Calculated properties

Cd<sub>2</sub>HgMg<sub>2</sub>S<sub>6</sub>Zn in Cm, #8 by HSE06 => theoretical band gap 2.50 eV
Al<sub>3</sub>Ga<sub>5</sub>Se<sub>7</sub>Te in P3m1, #156, biaxial ε<sub>∥</sub> = -2.25%, (0001) plane by HISS+SOC => theoretical band gap 0.58 eV
GaKS<sub>4</sub>Sn in I-4, #82, +1.5% biaxial (001) strain at constant perpendicular cell length by CAM-B3LYP => theoretical band gap 6.10 eV [experiment: unstrained GaKS4Sn (cubic, Pa-3): band gap 2.1 eV]
SrMgAg2Al2 in C2/m by SOGGA => theoretical band gap 0.00 eV
Rh2O3(II)-type In<sub>2</sub>O<sub>3</sub>, +3% biaxial (010) strain at constant perpendicular cell length by GLLB-SC => theoretical band gap 2.29 eV [experiment: unstrained In2O3 (Ia-3): band gap 2.8 eV (indirect)]
BGaNP in P3m1, #156, 4 GPa by r²SCANh => theoretical band gap 1.44 eV
As<sub>2</sub>Li<sub>2</sub>MgZn in P-4m2, #115, superlattice with 1/1 periodicity by GW (G0W0@HSE06) => theoretical band gap 1.99 eV
B<sub>2</sub>FeMn<sub>3</sub> in Fmm2, #42, biaxial ε<sub>∥</sub> = -1%, (001) plane by rMS-RPBEl => theoretical band gap 0.00 eV